DFT results

According to GGA-PBEsol, Mg2Ge2PN3 (space group C2) has a CBM effective mass of 0.23 m₀. According to PET-MAD-S 1.6+D3(BJ) (machine-learned potential), Ca4N2HCl (space group R-3m) has a formation energy of -1.45 eV atom⁻¹. According to GGA-PBEsol, PtCu2Zn3 (space group P4/mmm) has an elastic tensor component C33 of 154.5 GPa, an elastic tensor component C44 of 100.2 GPa, a Hill-averaged Poisson ratio of 0.356, a polycrystalline longitudinal sound velocity of 4.429 km s⁻¹, a shear sound speed (polycrystalline) of 2.097 km s⁻¹ and a Debye temperature (elastic) of 299.5 K. At the r²SCAN level, Hf2AgNi (space group Amm2) shows a crystal density of 12.11 g/cm3, an avg. NN distance rNN of 2.673 angstrom, a unit cell dimension a of 4.253 angstrom, a lattice constant b of 3.264 angstrom, a c of 10.35 angstrom and an average distance from the Ag site to its 9 nearest neighbors of 2.802 angstrom. According to r²SCAN, ZnAl2TiO6 (space group R3) has a crystal density of 4.701 g/cm3, an avg. NN distance rNN of 1.885 angstrom, a unit cell dimension a of 4.929 angstrom, a c of 13.26 angstrom and a mean interatomic distance between aluminum and its 6 nearest neighbouring atoms of 1.922 angstrom. According to MACE-MPA-0 (machine-learned potential), Zr2VFe3 (space group R-3m) (under 12 GPa) (remark: without LO-TO splitting) has a top zone-centre optical mode of 319 1/cm. According to HSE, Pb4SnTe5 (space group C2/m) has a unit cell dimension a of 15.22 angstrom, a lattice constant b of 4.583 angstrom, a c of 11.24 angstrom, a crystal density of 7.721 g/cm3, an avg. NN distance rNN of 3.223 angstrom and a conventional unit-cell parameter β of 119.5 deg. According to GGA-PBEsol, yttrium oxytelluride (Y2O2Te) (space group I4/mmm) (under biaxial strain of -0.8% in the (110) plane) has a cell volume per atom of 18.4 Å³ per atom.